DFT results

We ran GLLB-SC on ZrPdSn (space group F-43m) (+2% biaxial strain in the (111) plane, other dimensions held) and found that its calculated E_g (direct) is 0.995 eV.
When RhPt2Si (space group C2/m, no. 12) is calculated with PBEsol, the unit-cell edge length a is 7.681 Å, the lattice parameter b is 7.542 Å, the cell parameter along the c axis is 5.389 Å, the mass density is 15.42 g/cm³, the average nearest-neighbour interatomic distance is 2.415 Å and the lattice parameter β (conventional cell) is 134.0 degrees.
We ran LDA on In4GaPAs4 (space group Imm2) (-2.4% uniaxial strain along [010], other dimensions held) and found that its calculated band gap is 0.00 eV.
We ran LDA on MgNi3S4 (space group P-43m, no. 215) and found that its volume per atom is 15.8 A^3/atom.
When Ta2Ti3C2N3 (space group P3m1, no. 156) (at the lattice parameters of Ta2Mo3C2N3) is calculated with r²SCAN, the net magnetization is 0.22 μB per atom.
When 1T-vanadium diselenide (space group P-3m1, no. 164) (biaxial ε_∥ = -1.6%, (0001) plane) is calculated with rVV10 (remark: without LO-TO splitting), the highest optical phonon frequency at Γ is 323 cm^-1.
We ran PBEsol on Rh2AgZn3 (space group P4/mmm) and found that its c33 is 224.9 GPa, its c44 is 89.36 GPa, its polarization-averaged intraband plasma energy is 5.261 eV, its ħω_p,ab is 5.599 eV, its Drude plasma frequency for light polarized along c is 4.511 eV and its directionally averaged resistivity–mean free path product is 14.08 10⁻¹⁶ Ω m².
We ran r²SCAN on TiRhAl2 (space group P-6m2, no. 187) and found that its volume per atom is 15.2 A^3/atom.
We ran r²SCAN+rVV10 on nickel perrhenate (space group P-3m1, no. 164) (biaxial ε_∥ = +3%, (0001) plane) (remark: doubtful) and found that its volume per atom is 14.7 A^3/atom.
We ran r²SCAN on Ga2Al5As5Bi2 (space group R3m, no. 160) (remark: metallic, and in good metals electrons carry most of the heat; the lattice part leaves out scattering by electrons, so may be too high) and found that its wavenumber of the lowest-lying optical phonon at the Brillouin zone centre (negative if imaginary) is 26.14 cm^-1, its mean κ_lat (T = 300 K) is 14.81 W/mK, its phonon thermal conductivity κ_ph in the plane normal to c at 300 K is 19.57 W/mK and its average κ_L at 300 K (isotopically pure) is 14.83 W/mK.
We ran HSE06 on L12 PtPd3 (biaxial ε_∥ = -2%, (001) plane) and found that its N(E) within ~0.2 eV of E_F is 1.288 states/eV per atom, its energy difference ΔE with respect to the unstrained lattice is 2.603 meV/atom and its average of the two in-plane principal stresses (tension taken as positive) is -1.609 GPa.
We ran PBEsol on Ca3Al2S6 (space group R3, no. 146) and found that its wavenumber of the lowest-lying optical phonon at the Brillouin zone centre (negative if imaginary) is 51.83 cm^-1, its average ε_∞ is 4.675, its isotropically averaged refractive index n(λ → ∞) is 2.162 and its extraordinary minus ordinary refractive index is -0.027.
We ran MACE-MPA-0 (machine-learned potential) on NaMnSb (space group P4/nmm, no. 129) (remark: not the ground state) and found that its wavenumber of the lowest-lying optical phonon at the Brillouin zone centre (negative if imaginary) is 21.59 cm^-1.
When Ti4C3Si (space group Pmm2) is calculated with MS-PBEl, the ΔH_f is -0.27 eV per atom.
When pyrite-type SiN2 (biaxial ε_∥ = +1.2%, (001) plane) is calculated with PBEsol (remark: without LO-TO splitting), the highest optical phonon frequency at Γ is 1005 cm^-1.
We ran r²SCAN on PbZn3O4 (space group P-4m2, no. 115) (remark: without LO-TO splitting) and found that its highest optical phonon frequency at Γ is 496 cm^-1.